[DFT (r2SCAN)] Al2OSc4 (space group I4/mmm, no. 139): magnetic moment = 0.00 μB per atom
[r2SCAN+rVV10] In15Sb16Y (space group Cm, no. 8): volume = 35.2 Å³ per atom
[DFT (r2SCAN)] La4NZn2(20-1) (space group C2/m, no. 12): adsorption energy of N by r2SCAN = -2.60 eV
[hybrid DFT (HSE06)] olivine-type Mg2S4Si (space group Pnma, no. 62): computed least direct gap = 4.02 eV